Calculated properties

tetragonal LaNiAsO in P4/nmm, tetragonal | r²SCAN | hyperbolic window width: 0.95 eV | average imaginary part of the interband relative permittivity (800–2500 nm): 1.4
RbAlBr6 in P1 | r²SCAN+rVV10 | number of 4p electrons per rubidium atom in filled states: 6.0 | Rb 4p-band center vs. VBM (occupied states): -9.35 eV | number of 3p electrons per aluminum atom in filled states: 1.6 | number of 4p electrons per bromine atom in filled states: 5.3 | Br 4p-band center vs. VBM (occupied states): -1.49 eV
K5CuO2(CO3) in Aem2 | r²SCAN | ΔH<sub>f</sub>: -1.53 eV per atom
Ba8RhPdAu2 in P2/m | r²SCAN | mean net atomic charge of Ba from Bader analysis: 0.90 e | mean net atomic charge of Rh from Bader analysis: -2.01 e | mean net atomic charge of Pd from Bader analysis: -1.77 e | mean net atomic charge of Au from Bader analysis: -1.70 e
monoclinic RbLuGeS<sub>3</sub> in P2<sub>1</sub>/m, monoclinic | r²SCAN+rVV10 | average Bader volume per Rb atom: 27.5 Å^3 | average Bader volume per Lu atom: 13.6 Å^3 | average Bader volume per Ge atom: 17.6 Å^3 | average Bader volume per S atom: 31.8 Å^3
hexagonal Zr<sub>3</sub>Co<sub>2</sub>AuAl<sub>3</sub> in P-62m, hexagonal | r²SCAN | Au–Al nearest-neighbor distance: 2.60 angstrom | Co–Al nearest-neighbor distance: 2.63 angstrom | Zr–Co nearest-neighbor distance: 2.77 angstrom
trigonal Ca<sub>2</sub>Pd<sub>3</sub>AuIn<sub>2</sub> in P3m1, trigonal | r²SCAN | interband ε<sub>2</sub> at 3 eV: 6.5 | interband ε<sub>2</sub> at 5 eV: 4.8
tetragonal Ta<sub>4</sub>FeGe<sub>3</sub> in I4/mcm, tetragonal | r²SCAN | mean net atomic charge of Ta from Bader analysis: 0.78 e | mean net atomic charge of Fe from Bader analysis: 0.22 e | mean net atomic charge of Ge from Bader analysis: -1.11 e
trigonal KTlF<sub>4</sub> in P3<sub>1</sub>, trigonal | r²SCAN | ΔH<sub>f</sub>: -2.42 eV per atom
monoclinic Sc<sub>4</sub>Ni<sub>2</sub>Ga<sub>5</sub> in P2/m, monoclinic | r²SCAN | CIELAB lightness: 77 | a*: 3 | colour coordinate b*: 3 | chroma C*: 4
CsPrMo2O8 in Pccm | r²SCAN (remark: elastically unstable) | C<sub>44</sub>: -1.1 GPa | C<sub>55</sub>: 30.4 GPa | C<sub>66</sub>: 12.6 GPa
AgMgBr4 in P-1 | r²SCAN+rVV10 shifted to the HSE06 gap | RI (long-wavelength limit): 2.73 | ε<sub>inf</sub>: 7.48 | optical constant n at 589 nm: 2.34 | long-wavelength birefringence: 1.426 | birefringence value (Δn) at λ = 589 nm: 1.226 | photon energy at which the direct absorption coefficient reaches 1 μm⁻¹: 1.19 eV